Calculated properties

With rev-vdW-DF2, we obtain for CoCp(CO)2 adsorbed on Si-terminated CoSi2(111) precovered with 6.1 Co per nm² (1.49 nm² cell) (remark: an adsorbed state may be short-lived; it may split as it lands) a shortest bond from adsorbate Co to surface Co of 2.46 angstrom, a shortest interfacial C–Co bond, adsorbate C to surface Co of 1.83 angstrom, a maximum Co-C bond length within the adsorbate of 2.17 angstrom, a longest C-C bond length in the adsorbate of 1.47 angstrom and a C–O bond length in the adsorbate of 1.18 angstrom.

Calculations on C on O's site next to a vacancy of O in alpha-quartz SiO2 [P3221] (net spin 2 μB at charge 0 and 1 μB at charge -1) with DD-r2SCAN (remark: the spin is unsure) yield a mass-weighted atomic displacement between the relaxed 0 and -1 charge states of 1.54 amu^½ Å and a ΔR_max between charge states 0 and -1 of 0.10 angstrom.

Calculations on the reaction CHCH(CH)O* → CHCHO* + CH* on Ir(100) with harmonic transition-state theory on RPBE//rev-vdW-DF2 yield a log10 k_fwd (s⁻¹) at 200 °C of 8.2, a log10 k_fwd (s⁻¹) at 300 °C of 9.2, a log10 k_fwd (s⁻¹) at 400 °C of 9.9 and a log₁₀(k_−1/s⁻¹), reverse step, per site with θ = 1 for each reacting adsorbate, T = 300 °C of -1.9.

Calculations on an O atom (bonded to 3 In and 1 Zn; 3.53 Å from the defect) at interstitial H (charge +1; as a hydroxyl; nearest metals Zn at 2.4 Å, Zn at 2.4 Å, Zn at 2.7 Å, In at 2.8 Å and Ga at 2.9 Å) in low-density a-InGaZnO4 model with ρ = 5.24 g·cm⁻³ with r2SCAN (remark: such values missed their lab check; a learned potential made the glass; includes a lasting rearrangement of the glass) yield a ¹⁷O C_Q of -2.99 MHz and an electric field gradient asymmetry parameter of 0.27.

With PBEsol, we obtain for Mn_3 cluster on the clean ZrN(100) surface (minimum-energy configuration found, non-reacted with the surface) (remark: the same calculation in r2SCAN+rVV10 missed its lab check; its magnetic state differs between methods) an energy per atom to break the cluster up completely into isolated adatoms on the surface of 0.59 eV, a detachment energy of one atom to an isolated adatom of 0.77 eV and a per-atom atomization energy of the supported cluster, to free atoms and the bare surface of 2.89 eV.

With PBEsol, we obtain for randomly placed Cl atoms on Ir sites in AlIr [Pm-3m] (defect-to-lattice-site ratio 11.8:100, corresponding to 24% of the iridium positions) (remark: the lattice partly rebuilt itself on relaxing; a cell changed shape, which a film might not allow; not fully relaxed) a theoretical density of 10.1 g/cc and a volumetric strain with respect to the ideal crystal with an equal number of sites (error bar of at least 0.5 percentage points) of 11.5 %.

Calculations on a C atom (in a molecule with no bond to the surface; bonded to 2 C and Si) of intact adsorbed SiPh(OMe)3 on β-Si3N4(0001) with 6.0 NH2 and 6.0 NH per nm² (coverage 0.67 per nm²) with r2SCAN ΔSCF on r2SCAN+rVV10 geometries (remark: not checked against measurements; less sure, as electrons probably drifted into a level that the hole pulls down) yield a core-level C 1s binding-energy shift (relative to C bonded to 2 C and Si in gaseous SiPh(OMe)3) of -0.72 eV and a final-state (screening) part of the C 1s shift (relative to C bonded to 2 C and Si in gaseous SiPh(OMe)3) of -0.80 eV.

With a mean-field microkinetic model on r2SCAN+rVV10//rev-vdW-DF2 (worse than guessing on published processes), we obtain for thermal ALD of CuAl2 on Al/Cu-terminated θ-CuAl2(101) from Cu(P(CH3)3)Cp, then Al(CH3)3 (doses: 10 Pa for 2 s then 100 Pa for 10 s, with 5 s purges) (remark: this model missed its lab check; the precursor already loosens a ligand as it lands; the model has no sink for the precursor's carbon, so any that stays limits growth; saturation is unsure, as dense layers rebuild the surface; growth, off the film's composition, with solid C favoured; the amount may depend on the film's assumed reach; the co-reactant alone keeps depositing its own metal) a net Al GPC at 200 °C of 3.0 atoms/nm² and a net Cu GPC at 200 °C of 6.7 atoms/nm².

Calculations on the band of the bend of OH bonded to two Hf (the highest in wavenumber of 4 such; one mode per cell) at the reacting site after the step O-H* + O-Hf(OH)3* → (O)2Hf(OH)2* + H2O (earlier: HfCl4 binds at O-H and loses Cl as HCl, then H2O replaces the grafted group's Cl with OH, releasing HCl (three times)) on (-111) facet of monoclinic HfO2 hydroxylated to 2.3 terminal and 2.3 bridging OH sites per nm² (cell area 1.3 nm²) with rev-vdW-DF2 (remark: not checked against measurements; the product may have lower forms) yield a surface-normal component of the infrared intensity per cell of 1.0 km/mol.

Calculations on the (Au_Si–In_Si) defect complex in c-silicon (ground-state structure at each charge state q) with r2SCAN (remark: the spin is unsure) yield an acceptor level (0/-) above E_v of 0.50 eV, a pressure dependence of the (0/-1) level above E_V, d(E_T − E_V)/dP of -2 meV/GPa and a rate of change with pressure of E_C − E_T for the (0/-1) level of -15 meV/GPa.

With r2SCAN+rVV10, we obtain for the reaction CH3* + H* → CH4(g) (recombinative desorption) at two bonded surface atoms (Ga-CH3 and N-H) on otherwise bare GaN(10-10) surface with one In in the nearest same-type top site not bonded to the site (1.32 nm² surface cell) a zero-point energy correction to the activation energy of -0.15 eV and a zero-point vibrational energy (ZPVE) correction to the reaction energy for forming the separated products of -0.08 eV.

With r2SCAN, we obtain for the C-site vacancy in the interface region of SiO2 on a 4H-SiC(1-100) substrate (1.2 Å inside the 4H-SiC as measured from interface 2, site with 4 bonds to Si) (remark: one site in one model; the carrier is trapped on other atoms nearby; involves a charge that breaks a bond of the interface's own; the same calculation in HSE06 missed its lab check) a 0/-2 trap level above the valence band edge of 4H-SiC of 2.26 eV.

With r2SCAN ΔSCF, we obtain for an O atom (neighbours Zn at 1.97 Å (which has 4 O), Zn at 2.06 Å (5 O), In at 2.17 Å (6 O), Zn at 2.41 Å (4 O); 2.59 Å from the defect) at an O vacancy with one H 2.6 Å away (charge -1; as H on metal; the missing O was bonded to 2 In and 1 Zn; the metals nearest to the vacant site are Zn at 1.7 Å, In at 1.7 Å, In at 1.9 Å, In at 3.2 Å and Zn at 3.7 Å) in amorphous In-Zn oxide (In:Zn = 1:2) (remark: not checked against measurements; a learned potential made the glass; metals trap two of the electrons, and in HSE06 such forms are almost never as stable as charge +1; without the cell's charged background, about 0.2 eV higher per unit of positive charge) an O 1s XPS binding energy shift vs. the mean over O atoms in the defect-free film of -0.67 eV.

With r2SCAN, we obtain for Rh interstitial in a-TeO2 (charge 0 e, most stable site in each amorphous cell, cell-averaged) (remark: this method missed its lab check; a learned potential made the glass) a d_min(Rh–X), X = any neighbouring atom of 2.07 angstrom.

With ωB97M-V/C-PCM//B3LYP-D4, we obtain for Si–O bond cleavage in Si(OSiH3)(OH)2-OSiH3 (a cluster model of SiO2) by H3PO4 in aqueous solution (explicit solvation by 2 further H2O, 1 mol dm⁻³ etchant, by an associative mechanism) (remark: this method missed its lab check; in ωB97M-V/SMD it lies below a neighboring minimum, so is no barrier from that side) a G_rel of the 3rd TS (Si-O bond-breaking step, T = 25 °C, zero at isolated reactants) of 55.2 kJ mol⁻¹.

Calculations on the aqueous cleavage of the Si-O bond of SiH(CH3)2-OSiH3 (a cluster model of a silylated oxide or low-k film) by HF (3 further explicit waters, etchant at 1 mol/L, associative path) with LC-ωPBE-D3(BJ)/SMD//B3LYP-D4 (remark: this method missed its lab check) yield a free energy of the pre-reaction complex with respect to the isolated reactants at 25 °C of 28.7 kJ mol⁻¹, a ΔG(INT) vs. separated reactants (adduct, 25 °C) of 83.6 kJ mol⁻¹, a ΔG(separated reactants → TS2) for Si–O bond cleavage with 2 transfers of H at 25 °C of 87.0 kJ mol⁻¹ and a Gibbs free energy change from the separated reactants to the product complex at 25 °C of 25.2 kJ mol⁻¹.

Calculations on N_O in tetragonal rutile tin dioxide (μ_tot(q = 0) = 1 μB, μ_tot(q = -1) = 0 μB) with r2SCAN (remark: from an extrapolated curve; such barriers missed their lab check, and real ones can be far lower) yield a classical hole trapping barrier from configuration-coordinate potential energy curves, defect charge -1 before capture of 0.14 eV.

With ωB97M-V/SMD//B3LYP-D4 with 12 explicit outer waters and a learned potential's vibrations, we obtain for the aqueous conversion of [In(C3H4N2)3(H2O)3]³⁺ (octahedral, singlet, ligand bound by 3 ring N, protonated at ring N ×3) to [In(C3H4N2)3(H2O)4]³⁺ (pentagonal bipyramidal, singlet, ligand bound by 3 ring N, protonated at ring N ×3) (balanced by liquid water; ligand, in any protonation state: imidazole) (remark: not checked against measurements; unsure by about 10 kJ/mol) a standard Gibbs free energy change at 25 °C of 12.0 kJ mol⁻¹.

Calculations on dissolved Cd in titanium disilicide (TiSi2) [Cmcm] (rich limits from the elemental reference phases or the onset of spontaneous vacancy formation, neglecting secondary compound phases) with optB86b-vdW on r2SCAN geometries (remark: not checked against measurements) yield an equilibrium E_a for interstitial diffusion from the ground-state site, Ti-rich of 6.47 eV and an equilibrium E_a for interstitial diffusion from the ground-state site, Si-rich of 5.62 eV.

Calculations on a Ga atom (bonded to 4 O; 3.86 Å from the defect) at an O vacancy with one H 2.3 Å away (charge -1; as H on metal; the missing O was bonded to 2 In and 2 Ga; the metals nearest to the vacant site are In at 1.8 Å, Ga at 2.2 Å, In at 2.4 Å, Ga at 2.4 Å and In at 2.8 Å) in amorphous InGaZnO_x (In/Ga/Zn molar ratio 3/2/1) with HSE06 on r2SCAN geometries (remark: such values missed their lab check; a learned potential made the glass; metals trap two of the electrons, and in HSE06 such forms are almost never as stable as charge +1) yield a quadrupole interaction constant C_Q of the ⁷¹Ga nucleus of -16.1 MHz.

Calculations on single Y atom on S-deficient freestanding monolayer 1T-SnS2, with a closest pair of S atoms removed from the top and bottom surfaces with HSE06+rVV10 on r2SCAN+rVV10 geometries (remark: the same calculation in r2SCAN+rVV10 missed its lab check; a lower state that displaces an atom of the sheet isn't counted) yield an adsorption energy at the most stable site, relative to the isolated atom (positive = bound) of 6.61 eV and an energy at the most stable site relative to an adatom on the pristine sheet of -0.76 eV.

With RPBE//rev-vdW-DF2, we obtain for the reaction Rh(MeCp)(chd)* + O* → Rh(cyclo[CH2CHCHCHCHCH])(MeCp)* + OH* on Rh(111) precovered with 7.6 O per nm² (1.57 nm² cell, chd: 1,3-cyclohexadiene) (remark: includes a transfer of charge that depends on the cell, and is probably overstated; the layer has a lower arrangement that the search missed; the layer rearranges into a higher form than its reference, and a lower one may exist; the search may have missed a lower arrangement of the layer) a reaction barrier referenced to the separately adsorbed reactants of 0.64 eV.

Calculations on the surface reaction SiH3N(CH3)2* → SiH2N(CH3)2* + H* on NiSi (111), Ni/Si-terminated, carrying 1.9 EtCp per nm² beforehand (surface cell area 1.54 nm²) with rev-vdW-DF2 (remark: this method missed its lab check on clean surfaces' barriers; the saddle has no imaginary mode on a rigid slab; the saddle is mainly another motion than the bond's breaking) yield a barrier height from the adsorbed reactant to the transition state of 0.11 eV.

With r2SCAN, we obtain for dissolved Ca in TaN [P-6m2] (rich limits set by the pure elements or spontaneous vacancies, ignoring other compounds) (remark: this method missed its lab check; a structure wasn't relaxed in its final electronic state; this route is in doubt) a Q (V_Ta mechanism, equilibrium, Ta-rich, from the most stable site) of 6.66 eV and a Q (V_Ta mechanism, equilibrium, N-rich, from the most stable site) of 4.00 eV.

With LAK on r2SCAN geometries, we obtain for a Zn atom (bonded to 4 O; 3.67 Å from the defect) at an O vacancy (charge 0; the missing O was bonded to 2 In and 2 Zn; nearest metals Zn at 1.8 Å, In at 2.2 Å, In at 2.2 Å, Zn at 2.4 Å and Zn at 3.1 Å) in amorphous In-Zn-O with In:Zn = 1:3 (remark: such values missed their lab check; a learned potential made the glass; it may ionize in a larger cell) a zinc-67 quadrupolar coupling C_Q of -19.4 MHz.

With r2SCAN-D4/SMD//B3LYP-D4, we obtain for Si–H bond cleavage in the silicon cluster model Si(SiH3)3-H by OH⁻ in aqueous solution (explicit solvation by 6 further H2O, 1 mol dm⁻³ etchant, by an associative mechanism) (remark: this method missed its lab check) a Gibbs energy of activation at 25 °C taken as the largest increase from the reactants or any preceding minimum of 72.9 kJ mol⁻¹ and a log10 of the Eyring rate constant per bond (s⁻¹) at 25 °C and 1 M etchant of 0.0.

With PBE0-D3(BJ) on r2SCAN+rVV10 geometries, we obtain for the reaction Ge-Se + HCl → Ge-Cl + H-Se of one molecule with one Ge-Se bond in amorphous GeSe (at one 2.4 Å bond picked as typical, with the attacked Ge bonded to 2 Se and 2 Ge, and the leaving Se to 2 Ge at an angle of 96° to the bond) (remark: not checked against measurements; a learned potential made the glass) a relative energy ΔE of the reactant complex (free gas + empty glass = 0) of -0.03 eV.

With PBE0-D3(BJ)/SMD//B3LYP-D4, we obtain for the aqueous cleavage of the Si-O bond of Si(OH)2F-OSiH3 (a cluster model of SiO2) by water (4 further explicit waters, in pure water, associative path) (remark: this method missed its lab check) a Gibbs energy of activation at 25 °C taken as the largest increase from the reactants or any preceding minimum of 56.4 kJ mol⁻¹ and a common logarithm of the transition-state theory (TST) rate per bond per second in pure water at 25 °C of 2.9.

With r2SCAN on HSE06 geometries, we obtain for the (Li_Al–Li_Al) defect complex in w-aluminum nitride (charge -1, spin 1/2, about C1 symmetry, nucleus: N with 4 Al at 1.88 to 1.90 Å, 3.48 Å from the atom with the most spin) (remark: the ground state is unsure; in a test radical the isotropic part was over 25% off the all-electron value) an a_iso(¹⁴N) of 5.63 MHz and a ¹⁴N dipolar HFCC A_dip (A∥ = A_iso + 2A_dip) of 1.46 MHz.

With r2SCAN on HSE06 geometries, we obtain for the (Ca_Al–F_O) defect complex in α-alumina [R-3c] (charge -1, spin 1/2, about C1 symmetry, nucleus: Ca with 5 O at 2.08 to 2.36 Å and 1 F at 2.09 Å, part of the defect, 3.23 Å from the atom with the most spin) (remark: this charge is never the stable one; the isotropic part lacks core polarization) a ⁴³Ca Fermi-contact hyperfine constant of -44.5 MHz and an anisotropic ⁴³Ca hyperfine constant b (A∥ = a + 2b) of -3.82 MHz.

Calculations on the elementary step Al(CH3)I2* → AlI2* + CH3* on the Al-terminated D0₂₃-ZrAl3(110) slab with optB88-vdW//rev-vdW-DF2 (remark: this method puts whole depositions too far uphill) yield a reaction energy with each species adsorbed separately of 0.01 eV.

Calculations on a slab model of the monoclinic Hf0.5Zr0.5O2 (110) surface (P21/c, free-standing, 8 cation layers) (cations ordered in alternating Hf and Zr planes, 1 HF per surface, in-plane cell area 38 Å²) with r2SCAN+rVV10 (remark: not checked against measurements; sensitive to the arrangement of H; the k-mesh can miss a band edge) yield an electron affinity from the bulk band edge for the surface with the higher vacuum level of 3.42 eV and a bulk-referenced electron affinity (lower-vacuum-level side) of 3.33 eV.